Simulation summary

crystal, symmetry, case, method, remark, result
HfO2, Pca21, "Ta on Hf's site next to Y on Hf's site, in its lowest form at each charge", r2SCAN, not checked against measurements, "algebraically smallest eigenvalue of Pij, the elastic dipole tensor, in the 0 charge state (positive if the crystal expands) 3.1 eV; intermediate eigenvalue of the elastic dipole tensor in charge state 0 (positive for lattice expansion) 4.6 eV; largest principal value of the elastic dipole tensor in charge state 0 (positive for lattice expansion) 8.7 eV"
4H-silicon carbide, -, "pair made of vanadium replacing Si and Sc replacing Si, global-minimum configuration found for each charge state", HSE06, not checked against measurements, "P_min (q = +1, EF at VBM), lowest principal value of the elastic dipole tensor Pij (P > 0 for expansion) 8.6 eV; middle eigenvalue of the elastic dipole tensor, charge state +1, EF at the valence band maximum (positive for lattice expansion) 17.8 eV; highest principal component of the elastic dipole tensor, P_max (charge state +1, Fermi level at the valence band maximum, positive for expansion of the host) 20.8 eV"